Simulation summary

[r²SCAN+rVV10] otherwise H-terminated Si(001)-(2×1) with nonrebonded SB steps, reaction SnH4(g) → SnH3* + H* (dissociative adsorption) at two neighbouring atoms of a step's edge (bare Si and bare Si), 4.73 nm² slab cell (remark: its electronic state is in doubt): ΔZPE‡ (transition state minus adsorbed state) = -0.04 eV, ZPE correction to the apparent activation barrier, measured from the separated reactants = -0.02 eV
[r²SCAN+rVV10] clean Ge/Si(001)-(2×1) surface with three Ge layers on top, reaction SiH3CH3(g) → SiH2CH3* + H* (dissociative adsorption) at the two atoms of one dimer (bare Ge and bare Ge), 2.36 nm² slab cell: ΔZPE‡ (transition state minus adsorbed state) = -0.05 eV, ZPE correction to the apparent activation barrier, measured from the separated reactants = -0.03 eV, change in zero-point energy on adsorption, before reaction = 0.02 eV, zero-point vibrational energy (ZPVE) correction to the reaction energy of the product relative to the separated reactants = 0.02 eV
[r²SCAN+rVV10] α-cristobalite SiO2(101) with 4.9 single silanols per nm², reaction O-H* + HfCp2Cl2 → O-Hf(C5H5)2Cl* + HCl (first ligand exchange), 1.63 nm² cell: ΔZPE‡ (transition state minus adsorbed state) = -0.01 eV, ZPE correction to the apparent activation barrier, measured from the separated reactants = -0.01 eV, change in zero-point energy on adsorption, before reaction = 0.00 eV, ΔZPE of reaction (separated reactants → separated products) = -0.14 eV